* amorphous In-Ga-Zn-O (In:Ga:Zn = 3:2:1), Ga atom (bonded to 5 O; 3.81 Å from the defect) at an O vacancy holding two H (charge 0; as two H on metals; the missing O was bonded to 2 In and 1 Ga; nearest metals Ga at 2.0 Å, In at 2.0 Å, In at 2.2 Å, Ga at 3.2 Å and Ga at 3.4 Å): r2SCAN (remark: not checked against measurements; a learned potential made the glass; with the core hole its sign may differ) initial-state ΔBE(Ga 1s) vs. the Ga mean in the defect-free film -0.12 eV, Ga 1s binding energy shift in the initial-state approximation, relative to the same atom without the defect 0.00 eV
* gallium zinc oxide (amorphous, 2 Ga per 1 Zn), Ga atom (bonded to 4 O; 3.26 Å from the defect) at interstitial H (charge -1; as H on metal; nearest metals Ga at 1.6 Å, Zn at 1.8 Å, Ga at 2.9 Å, Ga at 3.2 Å and Zn at 3.2 Å): r2SCAN (remark: not checked against measurements; a learned potential made the glass; usually not the lowest form at this charge; without the cell's charged background, about 0.2 eV higher per unit of positive charge; with the core hole its sign may differ) initial-state ΔBE(Ga 1s) vs. the Ga mean in the defect-free film -0.08 eV, Ga 1s binding energy shift in the initial-state approximation, relative to the same atom without the defect -0.20 eV
* amorphous In-Ga-Zn-O (In:Ga:Zn = 1:3:2), Ga atom (bonded to 4 O; 3.13 Å from the defect) at interstitial H (charge +1; as a hydroxyl; nearest metals Ga at 2.3 Å, Ga at 2.4 Å, Zn at 2.5 Å, Zn at 2.9 Å and Ga at 3.1 Å): r2SCAN (remark: not checked against measurements; a learned potential made the glass; includes a lasting rearrangement of the glass; without the cell's charged background, about 0.2 eV higher per unit of positive charge; with the core hole its sign may differ) initial-state ΔBE(Ga 1s) vs. the Ga mean in the defect-free film -0.01 eV, Ga 1s binding energy shift in the initial-state approximation, relative to the same atom without the defect 0.02 eV
* gallium zinc oxide (amorphous, 5 Ga per 1 Zn), Ga atom (bonded to 4 O; 3.12 Å from the defect) at an O vacancy holding one H (charge +1; as H on metal; the missing O was bonded to 3 Ga; nearest metals Ga at 1.8 Å, Ga at 2.3 Å, Ga at 3.1 Å, Zn at 3.1 Å and Ga at 3.5 Å): r2SCAN (remark: not checked against measurements; a learned potential made the glass; without the cell's charged background, about 0.2 eV higher per unit of positive charge; with the core hole its sign may differ) initial-state ΔBE(Ga 1s) vs. the Ga mean in the defect-free film 0.46 eV, Ga 1s binding energy shift in the initial-state approximation, relative to the same atom without the defect 0.45 eV
* indium gallium oxide (amorphous, 1 In per 2 Ga), Ga atom (bonded to 4 O; 3.84 Å from the defect) at an O vacancy holding two H (charge +2; as one H on metal and a hydroxyl; the missing O was bonded to 2 Ga; nearest metals Ga at 1.8 Å, Ga at 2.0 Å, Ga at 2.7 Å, In at 3.3 Å and In at 3.5 Å): r2SCAN (remark: not checked against measurements; a learned potential made the glass; without the cell's charged background, about 0.2 eV higher per unit of positive charge; with the core hole its sign may differ) initial-state ΔBE(Ga 1s) vs. the Ga mean in the defect-free film -0.04 eV, Ga 1s binding energy shift in the initial-state approximation, relative to the same atom without the defect -0.05 eV
* amorphous Ga-Zn oxide (Ga:Zn = 1:1), Ga atom (bonded to 4 O and 1 H; to 4 O without the defect; 1.86 Å from the defect) at an O vacancy with one H 2.4 Å away (charge -1; as H on metal; the missing O was bonded to 1 Ga and 2 Zn; the metals nearest to the vacant site are Ga at 1.4 Å, Zn at 1.6 Å, Zn at 1.7 Å, Ga at 3.3 Å and Ga at 3.4 Å): r2SCAN (remark: not checked against measurements; a learned potential made the glass; metals trap two of the electrons; without the cell's charged background, about 0.2 eV higher per unit of positive charge; with the core hole its sign may differ) initial-state ΔBE(Ga 1s) vs. the Ga mean in the defect-free film -0.39 eV, Ga 1s binding energy shift in the initial-state approximation, relative to the same atom without the defect -0.45 eV
* amorphous In-Ga-Zn-O (In:Ga:Zn = 3:1:2), Ga atom (bonded to 4 O; 3.07 Å from the defect) at an O vacancy holding two H (charge 0; as two H on metals; the missing O was bonded to 2 In, 1 Ga and 1 Zn; nearest metals In at 2.0 Å, In at 2.2 Å, Ga at 2.3 Å, Zn at 2.8 Å and Ga at 3.3 Å): r2SCAN (remark: not checked against measurements; a learned potential made the glass; includes a lasting rearrangement of the glass; with the core hole its sign may differ) initial-state ΔBE(Ga 1s) vs. the Ga mean in the defect-free film 0.35 eV, Ga 1s binding energy shift in the initial-state approximation, relative to the same atom without the defect -0.01 eV
* indium gallium oxide (amorphous, 1 In per 5 Ga), Ga atom (bonded to 5 O; 3.30 Å from the defect) at an O vacancy holding one H (charge -1; as H on metal; the missing O was bonded to 3 Ga; nearest metals Ga at 1.8 Å, Ga at 1.8 Å, Ga at 2.0 Å, Ga at 3.3 Å and Ga at 3.6 Å): r2SCAN (remark: not checked against measurements; a learned potential made the glass; metals trap two of the electrons, and in HSE06 such forms are almost never as stable as charge +1; without the cell's charged background, about 0.2 eV higher per unit of positive charge; with the core hole its sign may differ) initial-state ΔBE(Ga 1s) vs. the Ga mean in the defect-free film 0.15 eV, Ga 1s binding energy shift in the initial-state approximation, relative to the same atom without the defect -0.04 eV